Relaxed structures from a DFT study of Rh on Ga's site in GaP (F-43m)

They can include metastable forms and reference structures, such as a clean host or a free molecule. Learned potentials proposed many of the starting structures, and made any amorphous part.

A periodic cell (Ga127P128Rh, charge -1, net moment 3 μB), relaxed in HSE06:
256
Lattice="-10.9302 10.9302 10.9302 10.9302 -10.9302 10.9302 10.9302 10.9302 -10.9302" pbc="T T T"
P 6.832 6.832 -6.834
P 9.563 9.564 -6.835
P 6.829 12.298 -6.83
Ga 5.467 5.467 -5.468
Ga 8.198 8.199 -5.469
Ga 13.661 8.196 -5.469
Ga 5.462 10.933 -5.463
Ga 10.928 10.929 -5.469
P 6.833 4.101 -4.099
P 12.296 4.099 -4.099
P 4.098 6.831 -4.099
P 9.564 6.832 -4.1
P 6.831 9.564 -4.099
P 12.295 9.563 -4.1
P 4.097 12.299 -4.098
Ga 10.93 2.733 -2.732
Ga 16.395 2.732 -2.729
Ga 8.198 5.467 -2.733
Ga 13.661 5.466 -2.732
Ga 5.464 8.198 -2.732
Ga 10.93 8.198 -2.732
Ga 2.731 10.934 -2.731
Ga 8.198 10.929 -2.732
Ga 5.464 13.663 -2.729
Ga 2.715 16.412 -2.71
P 6.828 1.365 -1.366
P 12.296 1.366 -1.366
P 17.759 1.369 -1.366
P 4.097 4.096 -1.366
P 9.563 4.099 -1.366
P 15.026 4.101 -1.366
P 1.365 6.83 -1.367
P 6.831 6.831 -1.365
P 12.295 6.832 -1.365
P 4.098 9.565 -1.366
P 9.564 9.563 -1.365
P 1.365 12.3 -1.366
P 6.833 12.294 -1.366
P 4.101 15.027 -1.366
Ga 16.398 0.002 0.003
Ga 2.725 2.723 -0.007
Ga 8.194 2.73 -0.001
Ga 13.661 2.735 0.003
Ga 19.125 2.729 0.003
Ga 5.462 5.463 -0.001
Ga 10.928 5.466 0.004
Ga 2.731 8.197 -0.001
Ga 8.198 8.196 0.004
Ga 0.001 10.934 -0.001
Ga 5.467 10.929 0.003
Ga 2.734 13.666 0.003
Ga 0.021 16.412 -0.017
Ga 5.461 16.393 0.003
Ga 2.715 19.106 -0.017
P 6.828 -1.367 1.365
P 12.296 -1.366 1.366
P 17.759 -1.366 1.369
P -1.367 1.369 1.369
P 4.095 1.364 1.364
P 9.563 1.364 1.364
P 15.027 1.368 1.368
P 1.365 4.096 1.365
P 6.829 4.097 1.365
P 12.295 4.1 1.369
P -1.367 6.831 1.366
P 4.096 6.831 1.364
P 9.563 6.832 1.37
P 1.366 9.565 1.366
P 6.832 9.564 1.369
P -1.367 12.299 1.365
P 4.1 12.295 1.368
P 1.365 15.027 1.369
P 1.364 20.492 1.356
Ga 10.93 -2.732 2.733
Ga 16.395 -2.729 2.732
Ga 2.725 -0.007 2.723
Ga 8.194 -0.001 2.731
Ga 13.661 0.003 2.735
Ga 19.125 0.002 2.729
Ga -0.004 2.732 2.732
Ga 5.461 2.729 2.729
Ga 10.926 2.733 2.733
Ga 16.391 2.736 2.736
Ga -2.736 5.467 2.735
Ga 2.731 5.462 2.731
Ga 8.195 5.463 2.736
Ga 13.655 5.473 2.742
Ga -0.001 8.198 2.733
Ga 5.465 8.194 2.733
Ga 10.93 8.198 2.745
Ga -2.732 10.933 2.731
Ga 2.735 10.929 2.735
Ga 8.204 10.923 2.742
Ga 0.003 13.663 2.732
Ga 5.468 13.659 2.736
Ga 2.734 16.393 2.729
Ga -0.001 19.128 2.721
P 6.833 -4.099 4.101
P 12.296 -4.099 4.099
P 4.097 -1.367 4.097
P 9.563 -1.366 4.099
P 15.026 -1.366 4.101
P 1.365 1.365 4.097
P 6.829 1.365 4.098
P 12.295 1.369 4.101
P -1.367 4.101 4.101
P 4.097 4.097 4.098
P 9.563 4.096 4.097
P 15.026 4.102 4.102
P -4.102 6.832 4.101
P 1.366 6.831 4.099
P 6.828 6.832 4.097
P 12.294 6.833 4.109
P -1.368 9.564 4.099
P 4.101 9.564 4.1
P 9.565 9.562 4.109
P -4.098 12.298 4.098
P 1.366 12.294 4.101
P 6.833 12.294 4.102
P -1.366 15.031 4.097
P 4.1 15.028 4.1
P 1.365 17.762 4.095
Ga 5.467 -5.468 5.467
Ga 8.198 -2.733 5.467
Ga 13.661 -2.732 5.467
Ga 5.462 -0.001 5.463
Ga 10.928 0.004 5.466
Ga -2.736 2.735 5.467
Ga 2.731 2.73 5.463
Ga 8.195 2.736 5.463
Ga 13.655 2.742 5.473
Ga -0.001 5.466 5.467
Ga 5.468 5.463 5.463
Ga 10.908 5.482 5.482
Ga 16.385 5.473 5.473
Ga -2.737 8.199 5.466
Ga 2.736 8.196 5.466
Ga 8.214 8.176 5.482
Ga 0 10.929 5.467
Ga 5.474 10.923 5.473
Ga -2.732 13.665 5.463
Ga 2.735 13.661 5.467
Ga 8.204 13.653 5.473
Ga 0.001 16.396 5.462
P 6.832 -6.834 6.832
P 4.098 -4.099 6.831
P 9.564 -4.1 6.832
P 6.831 -1.366 6.831
P 12.295 -1.365 6.832
P -1.367 1.366 6.831
P 4.096 1.364 6.831
P 9.563 1.37 6.832
P -4.102 4.1 6.832
P 1.366 4.099 6.831
P 6.828 4.096 6.832
P 12.294 4.109 6.834
P -1.368 6.832 6.832
P 4.102 6.832 6.832
P 15.018 6.833 6.833
P -4.103 9.564 6.832
P 1.367 9.563 6.832
P 6.841 9.562 6.834
P -6.83 12.299 6.832
P -1.367 12.297 6.831
P 4.101 12.295 6.832
P 9.565 12.286 6.833
P 9.585 6.853 6.853
P 12.274 9.542 6.853
Ga 8.198 -5.469 8.2
Ga 13.661 -5.469 8.196
Ga 5.464 -2.732 8.198
Ga 10.93 -2.732 8.198
Ga 2.731 -0.001 8.197
Ga 8.198 0.004 8.196
Ga -0.001 2.733 8.198
Ga 5.465 2.733 8.194
Ga 10.93 2.745 8.198
Ga -2.737 5.466 8.2
Ga 2.736 5.466 8.196
Ga 8.214 5.482 8.176
Ga -5.478 8.198 8.198
Ga -0.001 8.198 8.198
Ga 5.477 8.198 8.198
Rh 10.929 8.198 8.198
Ga -2.737 10.929 8.196
Ga 2.736 10.929 8.2
Ga 8.214 10.913 8.22
Ga -5.466 13.663 8.194
P 12.274 6.853 9.543
P 9.585 9.543 9.543
P 9.563 -6.835 9.564
P 6.831 -4.099 9.564
P 4.098 -1.366 9.565
P 9.564 -1.365 9.563
P 1.366 1.366 9.565
P 6.832 1.369 9.564
P -1.368 4.099 9.564
P 4.101 4.1 9.564
P 9.565 4.109 9.562
P -4.103 6.832 9.564
P 1.367 6.832 9.563
P 6.841 6.833 9.562
P -6.842 9.562 9.562
P -1.368 9.563 9.563
P 4.102 9.564 9.564
Ga 5.462 -5.464 10.933
Ga 10.928 -5.469 10.93
Ga 2.731 -2.731 10.934
Ga 8.198 -2.732 10.929
Ga 0.001 -0.001 10.934
Ga 5.467 0.003 10.929
Ga -2.732 2.73 10.933
Ga 2.735 2.735 10.929
Ga 8.204 2.742 10.923
Ga 0 5.466 10.929
Ga 5.474 5.473 10.923
Ga -2.737 8.196 10.93
Ga 2.736 8.199 10.93
Ga 8.214 8.22 10.913
Ga -5.475 10.923 10.923
Ga -0.001 10.929 10.929
Ga 10.908 10.913 10.914
P 6.829 -6.83 12.298
P 4.097 -4.098 12.299
P 1.365 -1.366 12.3
P 6.833 -1.366 12.295
P -1.367 1.365 12.299
P 4.1 1.368 12.295
P -4.098 4.097 12.298
P 1.366 4.101 12.295
P 6.833 4.102 12.294
P -6.83 6.832 12.299
P -1.367 6.831 12.297
P 4.101 6.832 12.295
P 9.565 6.833 12.287
Ga 5.464 -2.729 13.663
Ga 2.734 0.002 13.666
Ga 0.003 2.732 13.663
Ga 5.468 2.736 13.66
Ga -2.732 5.462 13.665
Ga 2.735 5.467 13.661
Ga 8.204 5.473 13.653
Ga -5.466 8.194 13.663
P 4.101 -1.366 15.027
P 1.365 1.369 15.027
P -1.367 4.096 15.031
P 4.1 4.1 15.028
Ga 2.715 -2.71 16.413
Ga 0.021 -0.017 16.413
Ga 5.461 0.002 16.393
Ga 2.734 2.729 16.393
Ga 0.001 5.461 16.396
P 1.365 4.095 17.762
Ga 2.715 -0.017 19.106
Ga -0.001 2.72 19.128
P 1.364 1.356 20.493

A periodic cell (Ga127P128Rh, charge +1, net moment 1 μB), relaxed in DD-r2SCAN (10.7% exact exchange):
256
Lattice="-10.8878 10.8878 10.8878 10.8878 -10.8878 10.8878 10.8878 10.8878 -10.8878" pbc="T T T"
P 12.244 9.525 -9.515
Ga 10.883 8.164 -8.151
Ga 8.162 10.885 -8.156
P 6.798 6.803 -6.796
P 12.248 6.806 -6.799
P 9.524 9.527 -6.797
P 6.803 12.249 -6.801
Ga 5.438 5.439 -5.437
Ga 10.887 5.444 -5.439
Ga 8.161 8.165 -5.437
Ga 5.442 10.888 -5.441
P 12.249 4.082 -4.082
P 4.078 6.802 -4.079
P 9.524 6.803 -4.08
P 6.801 9.527 -4.08
P 4.08 12.251 -4.081
Ga 10.887 2.722 -2.722
Ga 2.72 5.441 -2.719
Ga 8.161 5.44 -2.72
Ga 13.614 5.44 -2.723
Ga 5.44 8.165 -2.721
Ga 10.887 8.167 -2.722
Ga 2.72 10.888 -2.721
Ga 8.159 10.893 -2.722
Ga 5.433 13.623 -2.727
P 6.808 1.361 -1.359
P 12.246 1.36 -1.361
P 4.079 4.076 -1.359
P 9.526 4.082 -1.362
P 14.976 4.075 -1.363
P 1.363 6.803 -1.358
P 6.801 6.802 -1.361
P 12.251 6.804 -1.364
P 4.081 9.527 -1.36
P 9.522 9.529 -1.363
P 6.794 12.259 -1.362
P 4.062 14.998 -1.366
Ga 5.452 0.005 0.006
Ga 10.888 0.005 0.007
Ga 16.322 -0.003 0.003
Ga 2.721 2.712 -0.001
Ga 8.168 2.726 0.004
Ga 13.609 2.719 -0.003
Ga 0.002 5.441 -0.001
Ga 5.444 5.442 0.003
Ga 10.888 5.444 -0.005
Ga 2.726 8.166 0.004
Ga 8.162 8.166 -0.004
Ga 0 10.888 -0.001
Ga 5.438 10.893 -0.003
Ga 2.715 13.62 -0.007
Ga 0.006 21.755 0.001
P 1.355 14.998 1.34
P 4.06 17.696 1.339
P 6.808 -1.359 1.363
P 12.245 -1.36 1.365
P 17.666 -1.354 1.387
P 20.409 1.345 1.353
P 4.085 1.36 1.363
P 9.527 1.371 1.371
P 14.967 1.362 1.362
P 1.363 4.076 1.358
P 6.808 4.087 1.367
P 12.248 4.083 1.356
P 17.695 4.078 1.358
P -1.358 6.802 1.357
P 4.091 6.804 1.37
P 9.526 6.806 1.356
P 1.361 9.527 1.359
P 6.802 9.529 1.358
P 9.524 12.249 1.358
P -1.36 12.251 1.359
P 4.077 12.258 1.356
P 6.799 14.975 1.358
P -1.374 17.694 1.38
Ga 10.886 -2.723 2.726
Ga 16.313 -2.729 2.741
Ga 2.727 0.005 2.73
Ga 8.168 0.005 2.728
Ga 13.606 0 2.724
Ga 0.005 2.713 2.717
Ga 5.447 2.725 2.725
Ga 10.893 2.735 2.733
Ga 16.334 2.718 2.719
Ga -2.716 5.439 2.716
Ga 2.724 5.442 2.722
Ga 13.62 5.435 2.707
Ga 8.172 5.451 2.724
Ga 0.001 8.165 2.719
Ga 5.453 8.173 2.731
Ga 10.892 8.164 2.708
Ga -2.719 10.888 2.721
Ga 2.719 10.893 2.716
Ga 8.159 10.892 2.714
Ga -0.006 13.623 2.712
Ga 5.44 13.613 2.719
Ga -2.733 16.323 2.738
Ga 2.715 16.339 2.72
P 12.245 -4.085 4.087
P 4.085 -1.359 4.086
P 9.526 -1.361 4.085
P 14.96 -1.359 4.093
P 1.363 1.361 4.086
P 6.81 1.37 4.088
P 12.247 1.364 4.086
P -1.36 4.075 4.077
P 4.088 4.087 4.086
P 9.532 4.11 4.104
P 14.974 4.082 4.079
P -4.075 6.803 4.076
P 1.36 6.802 4.08
P 6.826 6.808 4.105
P 12.261 6.806 4.065
P -1.358 9.527 4.079
P 4.079 9.529 4.081
P 9.53 9.525 4.072
P -4.08 12.249 4.082
P 6.802 12.248 4.081
P 1.359 12.259 4.073
P -1.362 14.971 4.088
P 4.079 14.975 4.077
Ga 10.885 -5.447 5.446
Ga 2.725 -2.721 5.449
Ga 8.161 -2.722 5.44
Ga 0.001 0 5.449
Ga 5.449 0.005 5.447
Ga 10.887 0 5.446
Ga -2.719 2.719 5.444
Ga 2.725 2.726 5.447
Ga 13.615 2.72 5.438
Ga -5.429 5.435 5.433
Ga 0.001 5.44 5.44
Ga -2.716 8.165 5.44
Ga 2.717 8.166 5.441
Ga -5.435 10.885 5.441
Ga -0.001 10.893 5.438
Ga 5.435 10.892 5.438
Ga 10.881 10.867 5.444
Ga -2.722 13.607 5.447
Ga 2.719 13.614 5.44
Ga 8.166 13.6 5.445
Ga 5.443 16.33 5.442
Ga 13.603 -2.725 5.45
Ga 8.172 2.732 5.451
Ga 5.445 5.451 5.45
Ga 10.919 5.472 5.456
Ga 8.18 8.199 5.459
P 4.086 -4.085 6.806
P 9.524 -4.085 6.803
P 1.365 -1.359 6.807
P 6.806 -1.361 6.804
P 12.245 -1.36 6.808
P -1.362 1.361 6.807
P 4.093 1.371 6.806
P 9.527 1.364 6.806
P -4.078 4.083 6.805
P 1.359 4.083 6.805
P 6.825 4.11 6.81
P 12.25 4.085 6.803
P -6.787 6.806 6.792
P -1.359 6.804 6.802
P 4.077 6.806 6.805
P 12.272 9.441 6.781
P -4.076 9.527 6.803
P 1.358 9.529 6.801
P 6.793 9.525 6.809
P -1.36 12.248 6.805
P 4.079 12.249 6.803
P 9.533 12.228 6.812
P -4.09 14.963 6.807
P 6.807 14.964 6.803
P 9.606 6.879 6.884
Ga 13.598 5.472 8.134
Ga 8.167 -5.447 8.163
Ga 5.447 -2.723 8.165
Ga 10.887 -2.724 8.166
Ga 2.728 0.005 8.166
Ga 8.167 0 8.165
Ga -0.001 2.722 8.166
Ga 5.454 2.735 8.172
Ga 10.887 2.723 8.166
Ga -2.717 5.444 8.166
Ga 2.716 5.444 8.167
Ga 8.177 5.472 8.198
Ga -5.43 8.164 8.162
Ga -0.001 8.167 8.166
Ga 5.429 8.164 8.171
Rh 10.888 8.253 8.166
Ga -8.166 10.867 8.173
Ga -2.717 10.888 8.168
Ga 2.716 10.888 8.164
Ga 8.165 10.867 8.16
Ga -5.449 13.601 8.171
Ga 5.448 13.601 8.161
P 12.169 6.879 9.448
P 9.528 -6.81 9.525
P 6.808 -4.085 9.524
P 4.086 -1.36 9.524
P 9.529 -1.36 9.524
P 1.361 1.361 9.525
P 6.807 1.364 9.525
P 12.247 1.364 9.526
P -1.36 4.082 9.528
P 4.077 4.083 9.527
P 9.525 4.085 9.529
P -4.078 6.806 9.527
P 1.358 6.804 9.53
P 6.786 6.806 9.54
P -6.794 9.525 9.523
P -1.359 9.529 9.531
P 4.075 9.527 9.529
P 6.813 12.233 9.532
P 9.503 9.441 9.55
Ga 8.168 -8.169 10.885
Ga 5.449 -5.449 10.881
Ga 2.725 -2.723 10.882
Ga 8.172 -2.725 10.882
Ga -0.002 0 10.883
Ga 5.445 0 10.885
Ga -2.726 2.726 10.885
Ga 2.718 2.719 10.888
Ga 8.16 2.72 10.894
Ga -0.002 5.44 10.892
Ga 5.428 5.436 10.899
Ga -5.446 5.451 10.882
Ga 10.855 5.472 10.877
Ga 8.113 8.143 10.941
Ga -8.181 8.199 10.873
Ga -2.718 8.166 10.891
Ga 2.715 8.165 10.892
P 4.089 -4.085 12.24
P 1.363 -1.361 12.241
P 6.815 -1.359 12.239
P 4.084 1.362 12.246
P 1.359 4.075 12.255
P 6.801 4.082 12.253
P -1.361 6.802 12.253
P 4.074 6.803 12.256
Ga 5.462 -2.729 13.592
Ga 2.725 -0.003 13.6
Ga -0.006 2.713 13.615
Ga 5.44 2.718 13.613
Ga -2.725 5.442 13.61
Ga 2.715 5.439 13.616
Ga -5.454 8.173 13.601
P 4.109 -1.354 14.945
P 1.366 1.345 14.979
P -1.364 4.076 14.974
P 4.079 4.078 14.974
P -4.092 6.804 14.962
Ga 2.774 -2.744 16.279
Ga 2.719 2.719 16.335
P 4.074 1.345 17.688
P 1.358 4.078 17.695
Ga -0.001 2.717 19.054
P 1.354 1.34 20.408

A periodic cell (Ga127P128Rh), relaxed in DD-r2SCAN (10.7% exact exchange):
256
Lattice="-10.8878 10.8878 10.8878 10.8878 -10.8878 10.8878 10.8878 10.8878 -10.8878" pbc="T T T"
P 12.24 9.522 -9.517
Ga 10.878 8.163 -8.156
Ga 8.153 10.888 -8.148
P 6.792 6.802 -6.79
P 12.249 6.807 -6.8
P 9.522 9.527 -6.795
P 6.798 12.253 -6.793
Ga 5.436 5.436 -5.434
Ga 10.889 5.446 -5.439
Ga 8.158 8.166 -5.437
Ga 5.434 10.892 -5.433
P 12.249 4.082 -4.082
P 4.073 6.797 -4.075
P 9.523 6.804 -4.079
P 6.796 9.527 -4.077
P 9.527 12.247 -4.08
P 4.075 12.259 -4.077
Ga 10.887 2.721 -2.722
Ga 2.717 5.429 -2.718
Ga 8.16 5.44 -2.721
Ga 13.614 5.44 -2.723
Ga 5.436 8.163 -2.719
Ga 10.887 8.168 -2.722
Ga 2.716 10.894 -2.718
Ga 8.155 10.895 -2.72
Ga 5.424 13.635 -2.722
P 6.807 1.359 -1.357
P 4.074 4.063 -1.358
P 9.525 4.082 -1.362
P 14.976 4.073 -1.364
P 1.363 6.798 -1.358
P 6.797 6.799 -1.36
P 12.251 6.804 -1.364
P 4.078 9.529 -1.36
P 9.519 9.529 -1.363
P 6.79 12.263 -1.362
P 4.05 15.017 -1.375
Ga 10.886 0.007 0.011
Ga 16.314 0 0.012
Ga 2.708 2.683 -0.013
Ga 8.166 2.725 0.005
Ga 13.605 2.72 -0.002
Ga 19.053 2.711 0.001
Ga 0.003 5.429 -0.005
Ga 5.438 5.434 0.002
Ga 10.886 5.446 -0.004
Ga 2.725 8.163 0.004
Ga 8.159 8.164 -0.003
Ga 0.003 10.894 -0.005
Ga 5.436 10.895 -0.001
Ga 10.885 10.886 -0.004
Ga 2.713 13.637 -0.008
Ga 8.16 13.613 0
Ga 2.681 19.076 -0.04
P 1.346 15.017 1.329
P 4.052 17.703 1.33
P 6.807 -1.359 1.365
P 12.243 -1.36 1.369
P 17.619 -1.346 1.434
P 20.405 1.34 1.357
P 4.084 1.353 1.363
P 9.528 1.375 1.376
P 14.958 1.365 1.367
P 1.363 4.063 1.353
P 6.808 4.087 1.369
P 12.246 4.083 1.354
P 17.695 4.077 1.358
P -1.354 6.797 1.352
P 4.092 6.802 1.371
P 9.526 6.807 1.356
P 1.361 9.529 1.357
P 6.801 9.529 1.358
P 9.523 12.246 1.358
P -1.356 12.259 1.354
P 4.074 12.264 1.353
P 6.796 14.975 1.358
P -1.387 17.695 1.386
Ga 10.884 -2.725 2.73
Ga 2.721 -0.004 2.725
Ga 8.166 0.007 2.73
Ga 13.599 0.004 2.731
Ga 0 2.706 2.716
Ga 5.444 2.722 2.723
Ga 10.887 2.747 2.742
Ga 16.331 2.72 2.722
Ga -2.713 5.436 2.715
Ga 2.723 5.434 2.717
Ga 13.618 5.437 2.704
Ga 8.172 5.453 2.73
Ga 0.002 8.163 2.715
Ga 5.458 8.169 2.737
Ga 10.897 8.163 2.713
Ga -2.712 10.892 2.713
Ga 2.72 10.895 2.715
Ga 8.165 10.884 2.72
Ga -0.001 13.635 2.703
Ga 5.442 13.61 2.721
Ga -2.732 16.324 2.741
Ga 2.715 16.34 2.714
Ga 16.285 -2.728 2.769
P 12.241 -4.091 4.092
P 4.086 -1.359 4.086
P 9.525 -1.359 4.088
P 14.939 -1.356 4.114
P 1.364 1.359 4.086
P 6.813 1.376 4.091
P 12.243 1.371 4.09
P -1.358 4.073 4.078
P 4.09 4.087 4.087
P 9.54 4.13 4.116
P 14.974 4.084 4.079
P -4.069 6.802 4.071
P 1.361 6.799 4.076
P 6.835 6.816 4.114
P 12.274 6.807 4.058
P -1.356 9.527 4.075
P 4.079 9.529 4.079
P 9.534 9.522 4.074
P 6.803 12.241 4.082
P -4.072 12.253 4.077
P 1.359 12.263 4.068
P -1.36 14.971 4.09
P 4.079 14.975 4.075
Ga 2.727 -2.724 5.447
Ga 8.161 -2.725 5.44
Ga 0.002 -0.002 5.449
Ga 5.451 0.007 5.445
Ga 10.883 0.007 5.449
Ga -2.72 2.72 5.448
Ga 2.726 2.725 5.445
Ga 13.608 2.734 5.445
Ga -5.426 5.436 5.435
Ga 0 5.44 5.439
Ga -2.715 8.166 5.437
Ga 2.718 8.164 5.438
Ga -5.427 10.888 5.432
Ga 0.001 10.895 5.434
Ga 5.441 10.884 5.444
Ga -2.718 13.608 5.447
Ga 2.721 13.613 5.439
Ga 5.448 16.322 5.443
Ga 13.59 -2.727 5.463
Ga 8.174 2.749 5.453
Ga 5.451 5.453 5.451
Ga 10.909 5.518 5.485
Ga 8.206 8.188 5.485
Ga 10.92 10.831 5.452
Ga 8.179 13.571 5.458
P 12.346 9.386 6.708
P 4.09 -4.089 6.805
P 9.524 -4.09 6.803
P 1.368 -1.359 6.807
P 6.809 -1.359 6.804
P 12.239 -1.357 6.814
P 4.097 1.375 6.807
P 9.528 1.375 6.807
P -4.076 4.083 6.807
P 1.359 4.082 6.804
P 6.837 4.129 6.819
P 12.251 4.102 6.803
P -6.78 6.807 6.779
P -1.358 6.804 6.802
P 4.077 6.807 6.805
P -4.074 9.527 6.801
P 1.358 9.529 6.798
P 6.795 9.522 6.813
P -1.359 12.247 6.805
P 4.079 12.246 6.802
P 9.54 12.188 6.819
P -4.089 14.96 6.808
P 6.813 14.951 6.802
P 9.653 6.937 6.932
Ga 13.569 5.518 8.144
Ga 8.17 -5.459 8.162
Ga 5.451 -2.725 8.163
Ga 10.887 -2.727 8.166
Ga 2.732 0.007 8.165
Ga 8.171 0.007 8.162
Ga -0.001 2.721 8.166
Ga 5.463 2.747 8.166
Ga 10.887 2.745 8.166
Ga -2.718 5.446 8.167
Ga 2.717 5.446 8.165
Ga 8.206 5.518 8.188
Ga -5.435 8.163 8.157
Ga -0.001 8.168 8.166
Ga 5.434 8.163 8.175
Rh 10.887 8.408 8.166
Ga 8.173 10.831 8.199
Ga -2.718 10.886 8.168
Ga 2.717 10.886 8.164
Ga -5.451 13.594 8.167
Ga 5.45 13.594 8.166
P 12.122 6.937 9.401
P 9.531 -6.824 9.523
P 6.813 -4.091 9.52
P 4.09 -1.36 9.522
P 9.535 -1.357 9.518
P 1.36 1.359 9.524
P 6.811 1.371 9.522
P 12.246 1.375 9.525
P -1.361 4.082 9.528
P 4.075 4.083 9.525
P 9.524 4.102 9.53
P -4.079 6.807 9.528
P 1.357 6.804 9.53
P -6.796 9.523 9.519
P -1.359 9.529 9.534
P 4.073 9.527 9.532
P 1.357 12.247 9.527
P 6.808 12.228 9.536
P 6.779 6.807 9.553
P 9.428 9.386 9.625
Ga 10.865 5.518 10.847
Ga 5.45 -5.451 10.879
Ga 2.728 -2.722 10.881
Ga 8.184 -2.727 10.869
Ga 5.452 0.004 10.878
Ga 2.719 2.72 10.884
Ga 8.166 2.734 10.887
Ga -0.001 5.44 10.893
Ga 5.425 5.437 10.897
Ga -5.453 5.453 10.882
Ga -2.719 8.164 10.894
Ga 2.714 8.166 10.895
Ga 10.854 10.831 10.881
Ga -5.442 10.884 10.888
Ga 8.052 8.155 11.001
P 4.095 -4.086 12.235
P 1.365 -1.361 12.239
P 6.835 -1.356 12.218
P 4.089 1.365 12.237
P 1.357 4.073 12.254
P 6.8 4.084 12.253
P -1.362 6.799 12.257
P 4.068 6.802 12.261
Ga 5.49 -2.728 13.564
Ga 2.733 0 13.592
Ga -0.001 2.706 13.617
Ga 5.443 2.72 13.61
Ga -2.724 5.434 13.615
Ga 2.712 5.436 13.617
Ga -5.459 8.169 13.596
P 4.155 -1.346 14.898
P 1.369 1.34 14.975
P -1.365 4.063 14.979
P 4.08 4.077 14.974
P -4.093 6.802 14.962
Ga 2.834 -2.733 16.219
Ga 2.722 2.711 16.331
Ga -0.004 5.429 16.337
P 4.078 1.34 17.684
P 1.356 4.064 17.697
Ga 2.714 -0.057 19.021
Ga -0.001 2.688 19.054
P 1.346 1.3 20.401
